First-principles data

InGaZnO4 (amorphous, low density, 4.75 g/cm³), Zn atom (neighbours O at 1.88, 1.96, 1.99 and 2.03 Å; nearest metal Zn at 2.73 Å), defect-free quenched configuration #6 by LAK ΔSCF on r2SCAN geometries (remark: not checked against measurements; a learned potential made the glass) => core-level Zn 2p binding-energy shift (relative to its element's mean in the defect-free film) -0.28 eV
In-Zn-O in the amorphous phase (In:Zn at. ratio 1:1), Zn atom (neighbours O at 1.88, 1.92 and 1.95 Å; H at 1.67 Å; nearest metal Zn at 2.96 Å; 1.67 Å from the defect) at interstitial H (charge -1; as H on metal; nearest metals Zn at 1.7 Å, In at 1.8 Å, In at 3.1 Å, Zn at 3.1 Å and In at 3.3 Å) by r2SCAN ΔSCF (remark: not checked against measurements; a learned potential made the glass; usually not the lowest form at this charge; includes a lasting rearrangement of the glass; without the cell's charged background, about 0.2 eV higher per unit of positive charge) => core-level Zn 2p binding-energy shift (relative to its element's mean in the defect-free film) -0.24 eV
amorphous oxide with a metal composition of In:Ga:Zn = 3:1:1, Zn atom (with a share of the trapped electrons; neighbours O at 1.95, 1.99 and 2.11 Å; nearest metal Ga at 2.34 Å; 3.88 Å from the defect) at interstitial H (charge -1; as a hydroxyl; nearest metals Zn at 2.3 Å, Zn at 2.4 Å, Ga at 2.5 Å, Ga at 2.6 Å and In at 2.6 Å) by HSE06 ΔSCF on r2SCAN geometries (remark: not checked against measurements; a learned potential made the glass; it may ionize in a larger cell; metals trap two of the electrons, and in HSE06 such forms are almost never as stable as charge +1; without the cell's charged background, about 0.2 eV higher per unit of positive charge) => core-level Zn 2p binding-energy shift (relative to its element's mean in the defect-free film) -0.26 eV
amorphous oxide with a metal composition of In:Ga:Zn = 1:3:6, Zn atom (with a share of the trapped electrons; neighbours O at 1.93 and 1.98 Å; nearest metal Zn at 2.47 Å; 1.63 Å from the defect) at an O vacancy holding one H (charge -1; as H on metal; the missing O was bonded to 1 Ga and 3 Zn; nearest metals Zn at 1.4 Å, Zn at 1.4 Å, Zn at 1.6 Å, Zn at 3.4 Å and Zn at 3.4 Å) by r2SCAN ΔSCF (remark: not checked against measurements; a learned potential made the glass; metals trap two of the electrons, and in HSE06 such forms are almost never as stable as charge +1; without the cell's charged background, about 0.2 eV higher per unit of positive charge) => core-level Zn 2p binding-energy shift (relative to its element's mean in the defect-free film) 0.14 eV
Ga-Zn-O in the amorphous phase (Ga:Zn at. ratio 1:5), Zn atom (neighbours O at 1.83, 1.92 and 2.06 Å; nearest metal Zn at 2.81 Å), defect-free quenched configuration #1 by LAK ΔSCF on r2SCAN geometries (remark: not checked against measurements; a learned potential made the glass) => core-level Zn 2p binding-energy shift (relative to its element's mean in the defect-free film) 0.91 eV
amorphous oxide with a metal composition of In:Ga:Zn = 1:1:2, nearest metal to an H on metal at an O vacancy holding one H (charge -1; with two electrons trapped on metals) by r2SCAN ΔSCF (remark: not checked against measurements; a learned potential made the glass; without the cell's charged background, about 0.2 eV higher per unit of positive charge; most sites may ionize in a larger cell; most sites include a lasting rearrangement of the glass; most sites are probably less stable than at charge +1) => core-level Zn 2p binding-energy shift (relative to its element's mean in the defect-free film, mean over 7 sites where that is Zn) 0.19 eV, core-level Zn 2p binding-energy shift (relative to its element's mean in the defect-free film, lowest of 7 sites where that is Zn) -0.21 eV, core-level Zn 2p binding-energy shift (relative to its element's mean in the defect-free film, highest of 7 sites where that is Zn) 0.49 eV
In-Zn-O in the amorphous phase (In:Zn at. ratio 1:3), Zn atom (neighbours O at 1.98, 1.98 and 2.06 Å; H at 1.64 Å; nearest metal Zn at 2.88 Å; 1.64 Å from the defect) at an O vacancy holding two H (charge 0; as two H on metals; the missing O was bonded to 1 In and 3 Zn; nearest metals Zn at 2.1 Å, Zn at 2.1 Å, Zn at 2.3 Å, In at 2.3 Å and Zn at 3.2 Å) by HSE06 ΔSCF on r2SCAN geometries (remark: not checked against measurements; a learned potential made the glass) => core-level Zn 2p binding-energy shift (relative to its element's mean in the defect-free film) 0.34 eV
amorphous oxide with a metal composition of In:Ga:Zn = 2:1:1, Zn atom (neighbours O at 1.95, 1.99 and 2.07 Å; H at 1.61 Å; nearest metal Zn at 2.79 Å; 1.61 Å from the defect) at interstitial H (charge -1; as H on metal; nearest metals Zn at 1.6 Å, In at 2.1 Å, Ga at 2.7 Å, Zn at 2.8 Å and In at 3.2 Å) by LAK ΔSCF on r2SCAN geometries (remark: not checked against measurements; a learned potential made the glass; usually not the lowest form at this charge; without the cell's charged background, about 0.2 eV higher per unit of positive charge) => core-level Zn 2p binding-energy shift (relative to its element's mean in the defect-free film) -0.03 eV
In-Zn-O in the amorphous phase (In:Zn at. ratio 2:1), Zn atom (neighbours O at 1.90, 1.97, 1.99 and 2.02 Å; nearest metal Zn at 2.78 Å; 2.25 Å from the defect) at an O vacancy (charge +2; the missing O was bonded to 3 In and 1 Zn; nearest metals In at 2.1 Å, In at 2.2 Å, Zn at 2.3 Å, In at 2.7 Å and Zn at 3.2 Å) by r2SCAN ΔSCF (remark: not checked against measurements; a learned potential made the glass; includes a lasting rearrangement of the glass; without the cell's charged background, about 0.2 eV higher per unit of positive charge) => core-level Zn 2p binding-energy shift (relative to its element's mean in the defect-free film) -0.20 eV
bilayer of a-SiO2 on top of a-InGaZnO4, Zn atom (bonded to 4 O at 1.86 to 2.17 Å; 4.3 Å from the defect's centre; 1.3 Å into the amorphous InGaZnO4 from the interface) at an O vacancy with added H (charge +3; 1.2 Å into the amorphous InGaZnO4 from the interface) in a stack by r2SCAN ΔSCF on HSE06 geometries (remark: atoms' shifts narrowly missed their lab check; one small model of the interface; includes a wider rearrangement of the stack; atoms move off their sites; the passivant doesn't stay bonded at the defect) => core-level Zn 2p binding-energy shift (relative to the mean line inside the amorphous InGaZnO4 without the defect) 1.04 eV
amorphous oxide with a metal composition of In:Ga:Zn = 4:2:3, Zn atom (neighbours O at 1.98, 2.01, 2.03 and 2.05 Å; nearest metal Zn at 3.14 Å; 2.38 Å from the defect) at interstitial H (charge +1; as a hydroxyl; nearest metals Zn at 2.3 Å, Zn at 2.4 Å, Zn at 2.4 Å, In at 2.5 Å and Ga at 3.0 Å) by HSE06 ΔSCF on r2SCAN geometries (remark: not checked against measurements; a learned potential made the glass; without the cell's charged background, about 0.2 eV higher per unit of positive charge) => core-level Zn 2p binding-energy shift (relative to its element's mean in the defect-free film) 0.75 eV